Simulation summary

DFT-r2SCAN predicts that PbThI6 [P-31c] has an electronic part of the relative permittivity at the r²SCAN level of 4.51.

DFT-r2SCAN gives SrLuCuS3 [Cmcm] an electronic part of the relative permittivity at the r²SCAN level of 6.05.

DFT-r2SCAN gives Sr2Nb2SiO7 [Pmc21] an electronic part of the relative permittivity at the r²SCAN level of 5.61.

DFT-r2SCAN predicts that K2ZnSe2 [Ibam] has an electronic part of the relative permittivity at the r²SCAN level of 3.96.

DFT-r2SCAN predicts that wolframite-type MgWO4 has an electronic part of the relative permittivity at the r²SCAN level of 4.10.

DFT-r2SCAN gives vacancy-ordered double perovskite Cs2PtI6 an electronic part of the relative permittivity at the r²SCAN level of 4.67.

DFT-r2SCAN gives NaBa8Al12SbO24 [Pm-3m] an electronic part of the relative permittivity at the r²SCAN level of 4.31.

DFT-r2SCAN gives Zn4Ti3Ge3O16 [R32] an electronic part of the relative permittivity at the r²SCAN level of 4.27.